First-principles data

We ran DFT (PBEsol) on CuSnAsTe [R3m] and found that its density of states within about 0.2 eV of the Fermi level is 0.209 states/eV per atom, its mean Fermi velocity is 4.805 10⁵ m/s, its shear modulus (Hill average) is 19.27 GPa, its Young's modulus (Hill average) is 52.08 GPa, its elastic constant C11 is 86.23 GPa and its elastic constant C12 is 51.92 GPa.
When LaPdAs [I41md] is calculated with SevenNet-0 (machine-learned potential), the shear modulus (Hill average) is 20.52 GPa, the Young's modulus (Hill average) is 57.29 GPa, the elastic constant C11 is 114.3 GPa, the elastic constant C12 is 70.92 GPa, the elastic constant C13 is 80.61 GPa and the elastic constant C33 is 141.1 GPa.
We ran HSE12s on SrCr2Sb2 [P-3m1] and found that its lowest optical phonon at the zone centre (negative if imaginary) is 68.37 cm⁻¹.
When K2 Se4 Tl1 V1 [I-42m] (-2% uniaxial strain along [001]) is calculated with PET-OMat-S+D3(BJ) (machine-learned potential), the volume is 29 Å³ per atom.
We ran DFT (PBEsol) on As3 Ba2 I3 Ra4 [P-1] and found that its formation energy is -1.5 eV per atom.
When Sc3Y2GaN6 [P-6m2] is calculated with r2SCAN+D3(BJ), the volume is 14 Å³ per atom.
When C1 Mg1 Y3 [Pm-3m] (on the lattice of MgY3O) is calculated with DFT (PBEsol), the density of states within about 0.2 eV of the Fermi level is 1.298 states/eV per atom.
When Sn4SSe2Te [P4/mmm] is calculated with DFT (PBEsol), the formation energy is -0.4 eV per atom.